First-principles data

Substitutional aluminum on the silicon site in PdHf$_{2}$Si$_{2}$ (Immm, No. 71) (site fraction 1/16) was studied in r2SCAN, where its lattice constant a equals 3.795 Å, its lattice constant b equals 5.379 Å, its lattice constant c equals 8.114 Å, its mean distance from the doped site to its 3 nearest neighbours equals 2.421 Å and its change in volume per atom equals 0.520 %. Within r2SCAN, B substituting for Zn in InGaZnO4 (R3m) (1 in 4) is found to have a lattice constant a of 3.320 Å, a lattice constant c of 24.94 Å, a mean distance from the doped site to its 4 nearest neighbours of 1.527 Å and a change in volume per atom of -2.675 %. MoTiSi (P$\bar{6}$2m, No. 189) was studied in r2SCAN, where its lattice constant a equals 6.903 Å, its lattice constant c equals 3.270 Å, its density equals 6.345 g/cm³, its mean distance to the nearest neighbour equals 2.556 Å and its shortest distance between two atoms equals 2.452 Å. AlHg$_{2}$Cu$_{5}$ (Fmmm, No. 69) was studied in r2SCAN (remark: doubtful: the k-mesh, or the interpolation on it, may be too coarse), where its lattice constant a equals 5.934 Å and its lattice constant b equals 6.065 Å. Substitutional iron on the titanium site in NiAs-type titanium monosulfide (site fraction 1/18) was studied in r2SCAN (remark: doubtful: the cells may be in different spin or electronic states, so their differences needn't come from the stated change), where its lattice constant a equals 3.312 Å, its lattice constant c equals 6.341 Å, its mean distance from the doped site to its 6 nearest neighbours equals 2.471 Å and its change in volume per atom equals 1.571 %. Substitutional rhodium on the yttrium site in β-yttrium pyrosilicate (site fraction 1/6) was studied in HSE06, where its lattice constant a equals 6.778 Å, its lattice constant b equals 8.826 Å, its lattice constant c equals 4.702 Å, its mean distance from the doped site to its 6 nearest neighbours equals 2.068 Å and its change in volume per atom equals -3.705 %. Within PBEsol, substitutional titanium on the zirconium site in Fe$_{2}$Zr (I4$_{1}$/amd, No. 141) (biaxial ε$_{∥}$ = -1.5% on (001), doping level 1/8) (remark: doubtful) is found to have a lattice constant a of 4.818 Å, a lattice constant c of 6.968 Å, a mean distance from the doped site to its 16 nearest neighbours of 2.852 Å and a change in volume per atom of -0.940 %. Au$_{5}$Pt$_{4}$ (I4/mmm, No. 139) was studied in r2SCAN, where its lattice constant a equals 8.626 Å and its lattice constant c equals 3.985 Å. When LuGaO3 (phase not stated) is measured, the density is 8.8 g/cm³. Within HSE06, LuGaO$_{3}$ (Cmcm, No. 63) is found to have a lattice constant a of 3.049 Å, a lattice constant b of 9.746 Å, a lattice constant c of 7.081 Å, a density of 9.238 g/cm³, a mean distance to the nearest neighbour of 2.041 Å and a mean distance from Ga to its 6 nearest neighbours of 2.019 Å. Substitutional arsenic on the nitrogen site in anti-NiAs-type niobium nitride (site fraction 1/18) was studied in r2SCAN, where its lattice constant a equals 3.007 Å, its lattice constant c equals 5.643 Å, its mean distance from the doped site to its 6 nearest neighbours equals 2.398 Å and its change in volume per atom equals 3.697 %. Within PBEsol, ScMn2Ga4 (I4/mmm) is found to have a lattice constant a of 6.314 Å and a lattice constant c of 5.115 Å. Within r2SCAN, Cd substituting for Ag (site 2 of 2) in Ag3SnSe4 (I-42m) (1 in 12) is found to have a lattice constant a of 6.032 Å, a lattice constant c of 12.05 Å, a mean distance from the doped site to its 4 nearest neighbours of 2.657 Å and a change in volume per atom of 0.773 %.